Relaxed structures from a DFT study of these cases:
- an O vacancy with added H and F near the interface of amorphous HfO2 on amorphous SiO2
- an O vacancy near the interface of amorphous HfO2 on amorphous SiO2

They can include metastable forms and reference structures, such as a clean host or a free molecule. Learned potentials proposed many of the starting structures, and made any amorphous part.

A periodic cell (FHHf40O149Si35, charge +2), relaxed in r2SCAN:
226
Lattice="11 0 0 0 11 0 0 0 24.3671" pbc="T T T"
O 7.06 3.68 0.107
Hf 8.061 7.357 0.105
Si 8.022 2.359 0.186
Hf 3.293 10.735 0.238
O 0.809 8.649 0.479
O 1.217 3.263 0.563
O 7.059 1.231 0.927
Hf 4.364 7.589 0.904
O 9.347 2.796 1.065
Hf 10.639 4.636 1.118
O 6.282 8.016 1.244
Hf 10.814 10.27 1.24
O 1.587 0.246 1.29
O 8.756 5.779 1.367
O 9.07 8.692 1.395
Hf 7.301 10.077 1.481
O 3.974 0.855 1.869
O 3.391 9.234 1.898
O 9.108 0.142 1.969
Hf 2.246 2.11 2.062
O 0.649 5.916 2.295
O 4.212 3.333 2.462
O 3.464 6.685 2.476
Hf 5.69 1.922 2.634
O 7.418 2.971 2.937
O 5.844 10.778 2.897
O 0.271 1.611 2.992
Hf 7.901 4.934 3.04
O 0.251 9.114 2.955
Hf 9.307 1.892 3.079
O 9.84 4.152 3.21
Hf 1.695 7.647 3.21
O 7.622 9.203 3.323
O 1.723 3.601 3.405
Hf 9.393 8.299 3.419
O 5.958 5.463 3.501
Hf 3.715 10.453 3.501
Hf 3.954 5.008 3.615
O 2.604 1.048 3.949
O 8.32 6.654 4.147
Hf 0.404 5.031 4.315
O 8.242 0.61 4.361
O 10.946 7.128 4.461
O 2.762 8.775 4.503
O 5.453 1.678 4.601
O 2.222 6.011 4.612
Hf 6.688 10.18 4.82
Hf 1.149 2.033 4.971
O 10.016 2.352 5.18
O 4.694 10.216 5.213
O 3.919 3.898 5.335
O 7.603 4.427 5.349
O 9.347 9.068 5.346
Hf 6.596 6.295 5.423
O 6.181 8.249 5.381
O 4.555 6.308 5.574
O 0.33 0.198 5.658
O 1.283 3.907 5.832
O 10.169 5.307 6.012
Hf 9.255 0.372 6.076
Hf 4.176 8.384 6.124
Hf 4.495 2.18 6.26
Hf 9.883 7.319 6.266
Hf 9.019 3.655 6.474
O 2.476 1.666 6.608
Hf 2.781 5.181 6.578
O 7.355 10.648 6.691
O 8 6.743 6.985
O 8.413 1.847 7.163
O 0.488 8.037 7.237
Hf 0.908 10.07 7.155
O 2.859 9.765 7.269
O 4.937 0.576 7.498
O 3.162 7.043 7.453
O 5.956 2.877 7.555
O 9.889 10.321 7.761
O 5.119 8.728 7.914
O 3.427 3.737 7.975
O 1.242 5.511 8.049
O 0.035 2.994 8.081
Hf 6.819 0.956 8.19
O 5.665 5.754 8.309
O 8.821 4.293 8.394
Hf 1.86 2.247 8.463
O 1.018 0.38 8.681
Hf 7.702 6.004 8.875
Hf 1.768 7.349 8.896
Hf 4.019 10.403 8.898
Hf 5.165 3.909 9.171
Hf 10.781 4.634 9.205
O 9.637 6.497 9.387
Hf 4.879 7.415 9.379
O 3.398 1.354 9.508
O 8.465 1.048 9.65
O 3.192 8.639 9.648
O 6.096 10.45 9.566
O 0.465 8.882 9.713
Hf 10.16 10.791 9.71
O 6.935 7.564 9.883
O 3.419 6.101 10.03
O 6.001 2.166 10.055
O 6.941 4.552 10.173
O 1.391 3.571 10.309
O 0.903 6.202 10.537
Hf 7.998 2.844 10.582
O 9.063 9.278 10.68
Hf 10.401 7.706 10.848
O 9.823 3.727 10.891
Hf 7.044 9.397 10.945
O 4.029 3.765 10.968
O 10.902 0.949 11.083
O 5.124 8.395 11.344
O 3.89 10.675 11.317
Hf 4.198 1.745 11.401
Hf 2.465 5.003 11.386
Hf 0.24 2.642 11.908
F 8.868 6.584 12.132
Si 4.184 9.391 12.223
O 7.256 10.853 12.226
O 2.382 2.01 12.353
O 7.907 2.38 12.45
O 0.226 7.799 12.618
O 5.436 1.648 12.914
O 1.027 4.402 13.007
H 3.147 7.082 13.007
O 2.916 8.658 12.995
Si 6.979 1.194 13.082
O 3.425 6.123 13.144
O 7.221 8.21 13.06
O 5.141 9.791 13.5
Si 8.288 7.105 13.568
Si 1.851 1.459 13.825
O 0.316 1.921 13.776
O 1.992 10.869 13.839
Si 0.026 7.61 14.192
Si 6.127 8.755 14.225
O 9.638 4.198 14.255
O 7.652 5.845 14.286
O 9.423 7.81 14.432
Si 2.27 9.398 14.352
Si 0.239 4.588 14.466
O 5.351 7.372 14.533
O 7.39 0.953 14.623
O 5.02 4.634 14.633
Si 4.347 6.097 14.55
O 0.428 6.17 14.745
O 2.791 2.117 14.929
O 0.931 8.717 14.914
Si 8.402 4.704 15.204
O 7.061 9.437 15.343
O 3.346 9.346 15.533
O 7.196 3.759 15.745
O 0.709 3.881 15.827
Si 7.705 10.905 15.79
O 3.458 6.306 15.88
Si 5.585 3.877 15.994
O 9.279 10.961 16.188
O 4.939 2.421 16.275
Si 3.385 1.978 16.425
O 9.154 5.371 16.452
O 0.352 1.451 16.876
O 3.074 0.507 16.983
Si 3.404 9.939 17.04
Si 0.913 2.97 17.149
O 6.982 0.307 17.165
O 5.08 4.791 17.25
Si 4.195 6.16 17.34
Si 10.034 0.68 17.448
O 2.52 2.958 17.381
O 4.897 9.861 17.531
O 5.279 7.33 17.577
Si 8.954 5.716 18.016
O 2.484 9.033 17.991
O 9.182 1.842 18.224
O 7.625 6.554 18.173
Si 6.219 10.373 18.221
O 0.178 3.505 18.492
O 3.077 6.408 18.474
O 10.219 6.579 18.497
O 7.025 9.024 18.616
O 10.348 10.564 18.578
Si 6.468 7.507 18.665
O 8.731 4.359 18.846
Si 9.712 3.112 19.095
Si 2.633 7.861 19.109
O 5.928 0.235 19.535
O 1.209 7.683 19.772
Si 10.677 7.255 19.887
O 5.974 7.077 20.146
Si 9.874 10.205 20.093
O 3.705 8.354 20.23
O 9.834 8.597 20.233
O 8.406 10.787 20.43
Si 6.994 0.518 20.705
O 9.689 2.834 20.7
O 7.192 2.106 20.804
O 10.483 6.158 21.07
Si 4.77 7.526 21.14
O 10.933 10.888 21.118
Si 8.361 2.841 21.64
O 3.965 6.258 21.731
O 7.837 4.315 22.034
O 6.326 10.982 22.065
O 5.439 8.479 22.286
Si 0.449 0.313 22.579
O 1.006 1.852 22.583
Si 10.702 6.562 22.627
O 1.08 7.478 22.55
O 5.222 4.192 22.697
O 2.615 4.093 22.785
Si 3.899 5.115 22.896
O 1.752 10.264 22.924
O 8.545 2.022 23.046
Si 6.139 9.735 23.037
O 9.466 7.436 23.136
Si 6.706 4.614 23.168
Si 1.978 2.785 23.506
Si 1.634 8.644 23.481
O 6.774 6.154 23.569
O 10.843 5.322 23.666
O 3.216 8.598 23.841
O 7.526 9.353 23.796
O 10.439 10.984 23.768
O 3.089 1.77 24.124
O 3.953 5.9 24.304
O 5.26 10.24 24.323

A periodic cell (FHHf40O149Si35, charge +1, net moment 1 μB), relaxed in r2SCAN:
226
Lattice="11 0 0 0 11 0 0 0 24.3671" pbc="T T T"
O 7.043 3.714 0.084
Hf 8.059 7.372 0.133
Si 7.993 2.391 0.19
Hf 3.325 10.777 0.21
O 0.818 8.742 0.547
O 1.229 3.278 0.554
O 7.021 1.276 0.932
Hf 4.358 7.62 0.887
O 9.317 2.818 1.074
Hf 10.629 4.623 1.135
O 6.272 8.022 1.227
O 1.649 0.286 1.261
Hf 10.831 10.407 1.345
O 9.058 8.739 1.383
O 8.748 5.845 1.469
Hf 7.269 10.096 1.465
O 3.999 0.902 1.859
O 3.424 9.278 1.879
O 9.029 0.161 1.967
Hf 2.251 2.12 2.055
O 0.679 5.889 2.268
O 4.188 3.39 2.508
O 3.475 6.715 2.462
Hf 5.671 1.966 2.681
O 0.189 1.442 2.912
O 5.838 10.8 2.917
O 7.391 3.031 2.967
O 0.225 9.159 2.979
Hf 9.255 1.896 3.087
O 9.839 4.141 3.219
Hf 7.929 4.983 3.169
Hf 1.664 7.663 3.182
O 7.561 9.158 3.29
O 1.558 3.493 3.397
Hf 9.359 8.308 3.38
Hf 3.733 10.468 3.489
O 6.006 5.517 3.609
Hf 4.029 5.098 3.656
O 2.567 1.028 3.916
Hf 0.413 5.016 4.303
O 8.366 6.685 4.302
O 8.184 0.612 4.351
O 10.948 7.131 4.38
O 2.762 8.768 4.47
O 5.381 1.695 4.622
O 2.221 5.995 4.579
Hf 6.682 10.126 4.827
Hf 1.126 1.992 4.963
O 10.007 2.325 5.158
O 4.689 10.189 5.214
O 3.888 3.89 5.312
O 9.297 9.118 5.287
O 7.666 4.439 5.431
O 6.173 8.197 5.429
Hf 6.58 6.245 5.634
O 4.52 6.292 5.554
O 0.292 0.173 5.655
O 1.274 3.885 5.815
O 10.201 5.323 5.996
Hf 9.208 0.359 6.062
Hf 4.152 8.368 6.109
Hf 9.85 7.329 6.17
Hf 4.453 2.197 6.311
Hf 9.116 3.636 6.539
O 2.426 1.636 6.604
Hf 2.758 5.152 6.56
O 7.31 10.664 6.684
O 8.084 6.814 7.046
O 8.391 1.854 7.152
O 0.442 8.055 7.165
Hf 0.838 10.104 7.198
O 3.159 7.017 7.407
O 2.777 9.692 7.36
O 4.891 0.559 7.52
O 5.912 2.891 7.573
O 9.819 10.309 7.751
O 3.416 3.698 7.934
O 5.098 8.726 7.892
O 0.014 3.054 8.02
O 1.238 5.53 8.034
O 5.819 5.776 8.087
Hf 6.774 0.992 8.197
O 8.843 4.296 8.437
Hf 1.835 2.252 8.48
O 0.884 0.461 8.679
Hf 1.728 7.417 8.758
Hf 7.772 6.018 8.898
Hf 4.032 10.339 8.928
Hf 5.109 4.004 9.216
Hf 10.828 4.634 9.248
Hf 4.935 7.367 9.352
O 3.327 1.274 9.487
O 9.705 6.459 9.504
O 8.432 1.104 9.64
O 0.472 8.946 9.63
O 6.117 10.442 9.565
O 3.22 8.482 9.672
Hf 10.082 10.828 9.714
O 3.794 5.797 9.91
O 6.974 7.567 9.862
O 5.965 2.195 10.035
O 6.901 4.602 10.164
O 1.387 3.558 10.279
O 1.108 6.321 10.502
Hf 7.964 2.884 10.588
O 9.077 9.256 10.673
O 9.822 3.7 10.897
Hf 10.502 7.755 10.859
O 3.998 3.647 10.996
Hf 7.05 9.38 10.967
O 10.833 0.911 11.129
O 3.898 10.584 11.234
O 5.157 8.345 11.304
Hf 4.18 1.673 11.373
Hf 2.599 5.074 11.436
Hf 0.274 2.625 11.888
H 6 5.693 12.117
F 8.966 6.606 12.178
Si 4.176 9.312 12.186
O 7.328 10.883 12.178
O 2.363 1.89 12.33
O 7.825 2.433 12.452
O 0.255 7.889 12.638
O 5.404 1.558 12.897
O 1.006 4.372 12.964
O 3.462 5.903 13.013
O 2.917 8.699 12.993
Si 6.966 1.184 13.059
O 7.28 8.223 13.055
O 5.19 9.768 13.406
Si 8.357 7.14 13.597
Si 1.843 1.435 13.837
O 0.317 1.925 13.769
O 1.961 10.859 13.992
Si 0.079 7.623 14.208
Si 6.111 8.707 14.181
O 9.626 4.17 14.255
O 7.711 5.895 14.334
Si 0.234 4.559 14.425
Si 4.31 6.039 14.376
O 5.332 7.326 14.404
Si 2.341 9.364 14.375
O 9.479 7.867 14.464
O 7.393 0.922 14.594
O 5.082 4.624 14.608
O 0.403 6.141 14.691
O 2.791 2.174 14.89
O 1.032 8.646 14.98
Si 8.421 4.707 15.219
O 6.999 9.403 15.338
O 3.45 9.332 15.547
O 3.457 6.286 15.748
O 7.215 3.771 15.774
O 0.699 3.872 15.803
Si 7.629 10.878 15.781
Si 5.594 3.906 15.98
O 4.93 2.455 16.278
O 9.182 10.928 16.262
Si 3.378 2.008 16.387
O 9.195 5.343 16.475
O 3.073 0.519 16.902
O 0.286 1.449 16.862
Si 3.367 9.953 17.043
O 6.812 0.316 17.093
Si 0.879 2.961 17.122
O 5.067 4.83 17.222
Si 4.192 6.209 17.203
O 2.483 2.936 17.371
O 5.299 7.371 17.431
Si 9.984 0.679 17.469
O 4.76 9.858 17.769
O 2.359 9.074 17.944
Si 8.94 5.718 18.021
O 7.612 6.567 18.129
O 9.132 1.841 18.249
Si 6.166 10.394 18.233
O 3.085 6.485 18.351
O 0.142 3.504 18.466
O 10.19 6.585 18.53
O 7.025 9.054 18.542
Si 6.445 7.539 18.566
O 10.347 10.592 18.615
O 8.703 4.372 18.871
Si 2.599 7.892 19.039
Si 9.686 3.121 19.095
O 5.967 0.273 19.549
O 1.218 7.635 19.768
Si 10.678 7.253 19.908
O 5.922 7.125 20.046
Si 9.883 10.218 20.128
O 3.662 8.392 20.171
O 9.865 8.611 20.264
O 8.41 10.78 20.471
Si 7.015 0.543 20.726
O 9.7 2.853 20.705
O 7.212 2.131 20.813
O 10.492 6.17 21.104
Si 4.741 7.571 21.067
O 10.918 10.912 21.167
Si 8.376 2.871 21.649
O 3.956 6.298 21.684
O 7.848 4.348 22.026
O 6.327 0.022 22.083
O 5.425 8.522 22.214
Si 0.443 0.353 22.62
O 1.011 1.889 22.582
O 1.059 7.511 22.617
O 5.223 4.243 22.655
Si 10.69 6.584 22.659
O 2.615 4.133 22.766
Si 3.898 5.163 22.856
O 1.745 10.302 22.943
Si 6.144 9.739 23.011
O 8.544 2.053 23.056
Si 6.705 4.651 23.148
O 9.452 7.458 23.151
Si 1.996 2.82 23.492
Si 1.611 8.694 23.532
O 6.782 6.186 23.556
O 10.805 5.334 23.691
O 10.458 0.056 23.836
O 3.208 8.638 23.837
O 7.521 9.348 23.773
O 3.124 1.808 24.083
O 3.95 5.944 24.264
O 5.282 10.235 24.318

A periodic cell (FHHf40O149Si35, charge -1, net moment 1 μB), relaxed in r2SCAN:
226
Lattice="11 0 0 0 11 0 0 0 24.3671" pbc="T T T"
O 7.049 3.65 0.101
Si 8.023 2.337 0.204
Hf 8.075 7.327 0.206
Hf 3.305 10.741 0.241
O 0.81 8.654 0.506
O 1.256 3.258 0.567
O 7.051 1.201 0.906
Hf 4.356 7.597 0.935
O 9.353 2.767 1.061
Hf 10.611 4.632 1.168
O 1.589 0.253 1.277
O 8.803 5.738 1.34
O 6.278 8.024 1.279
Hf 10.817 10.265 1.299
O 9.071 8.681 1.465
Hf 7.322 10.066 1.52
O 3.974 0.862 1.858
O 3.439 9.266 1.873
O 9.107 0.151 1.979
Hf 2.248 2.121 2.088
O 0.623 5.931 2.326
O 4.19 3.319 2.447
O 3.414 6.704 2.466
Hf 5.686 1.928 2.638
O 7.428 2.926 2.918
O 5.849 10.788 2.898
O 0.28 1.592 2.997
O 0.254 9.128 3.009
Hf 9.32 1.899 3.108
Hf 7.89 4.907 3.094
O 9.889 4.097 3.2
Hf 1.653 7.619 3.275
O 1.726 3.606 3.413
O 5.894 5.461 3.417
O 7.64 9.237 3.375
Hf 3.712 10.462 3.505
Hf 3.94 5.012 3.607
Hf 9.406 8.312 3.565
O 2.606 1.056 3.952
O 8.298 6.67 4.102
Hf 0.372 5.048 4.348
O 8.265 0.607 4.385
O 10.944 7.124 4.548
O 2.78 8.796 4.484
O 5.466 1.697 4.601
O 2.212 6.015 4.622
Hf 6.674 10.207 4.85
Hf 1.148 2.071 4.979
O 10.008 2.373 5.2
O 4.681 10.268 5.216
O 3.936 3.9 5.322
O 7.566 4.401 5.291
Hf 6.59 6.304 5.34
O 6.142 8.287 5.355
O 4.521 6.339 5.536
O 9.338 9.024 5.481
O 0.323 0.215 5.627
O 1.303 3.933 5.834
O 10.126 5.291 6.048
Hf 9.266 0.36 6.106
Hf 4.182 8.411 6.122
Hf 4.498 2.197 6.268
Hf 8.95 3.658 6.469
Hf 9.894 7.274 6.527
O 2.472 1.671 6.597
Hf 2.826 5.213 6.563
O 7.36 10.649 6.715
O 7.889 6.704 6.941
Hf 0.968 10.131 7.133
O 8.429 1.841 7.183
O 0.667 8.121 7.171
O 2.91 9.841 7.219
O 4.951 0.607 7.5
O 5.996 2.885 7.536
O 3.241 7.056 7.512
O 9.936 10.325 7.765
O 3.459 3.727 7.931
O 5.122 8.793 7.9
O 0.045 3.014 8.029
O 1.306 5.512 8.004
Hf 6.826 0.963 8.209
O 5.664 5.745 8.343
O 8.813 4.311 8.402
Hf 1.871 2.283 8.466
O 9.861 6.73 8.646
O 1.042 0.407 8.699
Hf 7.728 6.053 8.893
Hf 1.721 7.364 8.89
Hf 4.025 10.421 8.892
Hf 10.783 4.661 9.105
Hf 5.184 3.896 9.162
Hf 4.823 7.415 9.301
O 3.414 1.384 9.487
O 3.133 8.688 9.597
O 6.095 10.474 9.574
O 8.477 1.043 9.651
O 0.414 8.878 9.735
Hf 10.174 10.742 9.725
O 6.87 7.637 9.768
O 6.001 2.144 10.046
O 3.328 6.167 10.027
O 6.926 4.516 10.129
O 1.403 3.558 10.257
O 0.774 6.18 10.487
Hf 8.012 2.844 10.564
O 8.988 9.238 10.603
F 8.826 6.16 10.748
O 9.851 3.655 10.795
Hf 10.286 7.634 10.767
O 4.027 3.775 10.929
Hf 6.991 9.374 10.943
O 10.899 0.881 11.115
O 5.075 8.373 11.28
O 3.891 10.684 11.27
Hf 4.2 1.762 11.375
Hf 2.491 5.07 11.426
Hf 0.272 2.632 11.821
Si 4.125 9.364 12.16
O 7.291 10.843 12.21
O 2.388 2.018 12.343
O 7.897 2.383 12.438
O 10.979 7.903 12.569
H 8.991 6.402 12.727
O 5.436 1.627 12.893
O 2.849 8.731 12.939
Si 6.982 1.18 13.047
O 0.85 4.403 12.95
O 3.357 5.847 13.055
O 7.228 8.155 13.09
O 5.129 9.764 13.41
O 0.289 1.926 13.723
Si 1.826 1.498 13.813
Si 8.324 7.136 13.776
O 2.022 10.927 13.95
Si 10.936 7.703 14.165
Si 6.045 8.681 14.161
O 9.483 4.238 14.294
Si 2.297 9.407 14.321
Si 0.099 4.627 14.399
Si 4.216 6.024 14.394
O 5.206 7.331 14.391
O 7.367 0.923 14.6
O 9.397 8.007 14.621
O 5.021 4.624 14.652
O 7.596 6.042 14.71
O 0.276 6.215 14.652
O 2.731 2.229 14.911
O 0.954 8.722 14.862
Si 8.333 4.731 15.343
O 6.904 9.399 15.34
O 3.355 9.331 15.546
O 7.138 3.749 15.85
O 0.619 3.927 15.764
O 3.378 6.269 15.782
Si 7.567 10.86 15.772
Si 5.519 3.903 16.023
O 4.843 2.458 16.337
O 9.116 10.911 16.28
Si 3.285 2.024 16.408
O 9.203 5.193 16.612
O 0.182 1.5 16.821
O 2.972 0.526 16.905
Si 3.297 9.96 17.036
O 6.761 0.315 17.09
Si 0.775 3.011 17.082
Si 4.128 6.209 17.224
O 4.998 4.83 17.268
O 2.374 2.956 17.374
O 5.233 7.378 17.434
Si 9.914 0.701 17.46
O 4.698 9.894 17.759
O 2.325 9.073 17.97
Si 8.89 5.698 18.102
O 7.562 6.561 18.096
Si 6.113 10.399 18.231
O 9.057 1.858 18.252
O 0.046 3.539 18.441
O 3.036 6.484 18.384
O 6.96 9.049 18.537
O 10.128 6.597 18.575
Si 6.395 7.529 18.553
O 10.334 10.631 18.605
O 8.63 4.389 19.007
Si 9.62 3.123 19.117
Si 2.567 7.895 19.07
O 5.945 0.272 19.557
O 1.177 7.646 19.783
Si 10.639 7.266 19.944
O 5.888 7.098 20.032
Si 9.882 10.242 20.12
O 3.639 8.375 20.202
O 9.837 8.637 20.266
O 8.409 10.807 20.445
Si 7.002 0.536 20.732
O 9.687 2.807 20.715
O 7.188 2.126 20.836
O 10.445 6.175 21.123
Si 4.733 7.548 21.087
O 10.937 10.914 21.146
Si 8.37 2.845 21.674
O 3.96 6.27 21.703
O 7.862 4.324 22.065
O 6.351 10.979 22.084
O 5.453 8.494 22.207
Si 0.448 0.317 22.622
O 0.999 1.857 22.606
O 1.061 7.492 22.568
O 5.24 4.224 22.675
Si 10.696 6.553 22.689
O 2.638 4.089 22.77
Si 3.907 5.133 22.883
O 1.748 10.26 22.934
Si 6.155 9.71 23.037
O 8.554 2.007 23.058
Si 6.718 4.624 23.193
O 9.464 7.423 23.207
Si 2.001 2.785 23.515
Si 1.63 8.645 23.508
O 6.782 6.159 23.601
O 10.885 5.297 23.679
O 3.214 8.582 23.838
O 7.526 9.324 23.811
O 10.438 10.968 23.8
O 3.127 1.751 24.06
O 3.955 5.916 24.287
O 5.248 10.214 24.291

A periodic cell (FHHf40O149Si35, charge -2), relaxed in r2SCAN:
226
Lattice="11 0 0 0 11 0 0 0 24.3671" pbc="T T T"
O 7.03 3.678 0.06
Si 7.996 2.365 0.192
Hf 8.036 7.35 0.209
Hf 3.328 10.778 0.232
O 1.212 3.289 0.563
O 0.822 8.747 0.627
O 7.021 1.243 0.895
Hf 4.311 7.599 0.932
O 9.301 2.794 1.092
Hf 10.558 4.614 1.186
O 6.227 8.01 1.235
O 1.641 0.29 1.274
Hf 10.822 10.427 1.448
O 8.686 5.762 1.454
O 9.018 8.688 1.466
Hf 7.266 10.091 1.511
O 3.982 0.915 1.861
O 3.501 9.323 1.853
O 8.994 0.149 2.004
Hf 2.226 2.138 2.081
O 0.571 5.909 2.316
O 4.107 3.38 2.506
O 3.383 6.722 2.478
Hf 5.624 1.969 2.715
O 0.135 1.396 2.895
O 5.835 10.822 2.935
O 7.36 2.983 2.972
O 0.167 9.151 3.05
Hf 9.21 1.886 3.153
O 9.783 4.122 3.239
Hf 7.854 4.966 3.229
Hf 1.562 7.632 3.262
O 7.52 9.148 3.328
O 1.474 3.498 3.393
Hf 9.308 8.284 3.538
Hf 3.71 10.486 3.499
O 5.917 5.446 3.616
Hf 3.943 5.086 3.69
O 2.521 1.041 3.912
O 8.292 6.645 4.255
O 8.163 0.578 4.393
Hf 0.316 5.023 4.374
O 2.716 8.812 4.425
O 10.899 7.131 4.509
O 5.3 1.727 4.626
O 2.139 6.001 4.604
Hf 6.647 10.07 4.883
Hf 1.082 2.009 4.982
O 9.967 2.351 5.174
O 4.664 10.195 5.204
O 3.801 3.875 5.304
O 7.634 4.423 5.449
O 6.08 8.143 5.388
O 9.219 9.056 5.413
O 0.218 0.185 5.591
O 4.415 6.277 5.557
Hf 6.497 6.192 5.746
O 1.224 3.896 5.818
Hf 9.161 0.323 6.127
O 10.126 5.324 6.058
Hf 4.068 8.373 6.104
Hf 4.397 2.212 6.36
Hf 9.864 7.298 6.47
O 2.342 1.613 6.607
Hf 9.084 3.617 6.634
Hf 2.722 5.175 6.615
O 7.277 10.621 6.725
O 7.969 6.868 7.01
O 0.569 8.177 7.099
Hf 0.878 10.2 7.147
O 8.345 1.833 7.175
O 2.791 9.767 7.268
O 4.849 0.575 7.498
O 3.169 7.032 7.505
O 5.887 2.882 7.566
O 5.034 8.806 7.794
O 9.85 10.286 7.763
O 3.379 3.66 7.901
O 5.822 5.754 7.949
O 10.96 3.075 8.002
O 1.244 5.533 8.01
Hf 6.726 0.959 8.245
Hf 1.757 2.273 8.509
O 8.799 4.327 8.497
O 0.886 0.456 8.697
O 9.911 6.663 8.775
Hf 1.582 7.491 8.823
Hf 7.761 6.111 8.929
Hf 3.99 10.355 8.915
Hf 5.097 3.989 9.233
Hf 4.813 7.367 9.193
Hf 10.786 4.733 9.274
O 3.289 1.268 9.488
O 6.772 7.767 9.486
O 8.386 1.025 9.64
O 3.149 8.53 9.621
O 6.012 10.45 9.565
O 0.362 8.896 9.744
Hf 10.12 10.619 9.781
O 3.884 5.711 9.899
O 5.916 2.144 10.018
O 6.837 4.56 10.081
O 1.39 3.541 10.26
Hf 7.949 2.833 10.535
O 1.23 6.317 10.46
O 8.984 9.122 10.638
O 9.84 3.392 10.771
F 8.313 6.504 10.833
Hf 7.01 9.287 10.934
O 3.99 3.589 11.015
H 10.245 5.537 11.023
Hf 10.294 7.432 11.027
O 10.867 0.751 11.174
O 5.104 8.243 11.249
O 3.889 10.538 11.259
Hf 4.203 1.617 11.358
Hf 2.602 5.044 11.4
Hf 0.295 2.506 11.843
O 7.308 10.879 12.065
Si 4.214 9.25 12.174
O 2.381 1.813 12.319
O 7.783 2.427 12.417
O 0.42 7.939 12.576
O 5.397 1.505 12.919
O 1.033 4.293 12.925
O 7.373 8.217 12.928
Si 6.97 1.14 12.996
O 3.472 5.906 12.96
O 2.997 8.657 13.048
Si 8.7 7.199 13.313
O 5.285 9.682 13.354
Si 1.866 1.392 13.827
O 0.336 1.856 13.762
Si 0.112 7.665 14.134
Si 6.254 8.608 14.077
O 2.034 10.831 14.058
O 9.655 4.134 14.24
O 7.874 6.017 14.17
Si 4.332 6.047 14.301
O 5.416 7.265 14.345
Si 0.247 4.567 14.355
Si 2.41 9.325 14.406
O 7.465 0.844 14.518
O 5.048 4.605 14.545
O 9.561 8.008 14.507
O 0.414 6.146 14.595
O 2.808 2.171 14.873
O 1.123 8.585 14.998
Si 8.449 4.829 15.095
O 7.066 9.323 15.29
O 3.516 9.327 15.597
O 7.234 3.885 15.679
O 3.49 6.331 15.686
Si 7.657 10.802 15.71
O 0.723 3.895 15.76
Si 5.622 3.948 15.911
O 4.961 2.5 16.262
O 9.181 10.897 16.292
Si 3.412 2.031 16.357
O 9.19 5.414 16.418
O 0.291 1.457 16.832
O 3.142 0.546 16.913
O 6.764 0.255 16.98
Si 0.889 2.975 17.064
Si 4.226 6.259 17.131
Si 3.389 9.971 17.069
O 5.096 4.879 17.159
O 2.491 2.944 17.342
O 5.337 7.41 17.391
Si 10.005 0.673 17.455
O 4.731 9.859 17.897
Si 8.945 5.728 17.965
O 2.342 9.117 17.967
O 9.143 1.824 18.247
O 7.629 6.58 18.167
Si 6.18 10.404 18.198
O 3.122 6.531 18.291
O 0.148 3.504 18.422
O 10.197 6.557 18.542
O 7.043 9.072 18.545
Si 6.455 7.558 18.552
O 10.421 10.62 18.624
O 8.701 4.362 18.792
Si 2.603 7.902 19.022
Si 9.692 3.128 19.054
O 6.056 0.349 19.478
O 1.236 7.575 19.757
Si 10.688 7.232 19.913
O 5.896 7.139 20.02
Si 9.936 10.225 20.124
O 3.639 8.388 20.186
O 9.907 8.617 20.242
O 8.463 10.794 20.44
Si 7.067 0.548 20.697
O 9.708 2.898 20.675
O 7.242 2.135 20.83
O 10.479 6.182 21.133
Si 4.73 7.57 21.067
O 10.932 10.9 21.209
Si 8.404 2.893 21.651
O 3.953 6.289 21.684
O 7.845 4.361 22.022
O 6.374 10.971 22.021
O 5.427 8.513 22.206
O 0.976 1.88 22.619
O 5.218 4.24 22.644
Si 0.424 0.338 22.682
Si 10.644 6.587 22.702
O 1.003 7.534 22.667
O 2.602 4.122 22.758
Si 3.888 5.153 22.861
Si 6.155 9.731 23.006
O 1.729 10.292 22.99
O 8.591 2.075 23.052
Si 6.7 4.646 23.154
O 9.395 7.45 23.177
Si 1.976 2.819 23.515
O 6.764 6.174 23.575
Si 1.587 8.691 23.599
O 10.768 5.333 23.723
O 7.506 9.335 23.805
O 10.44 0.024 23.892
O 3.188 8.605 23.855
O 3.115 1.808 24.07
O 3.928 5.922 24.271
O 5.261 10.281 24.25
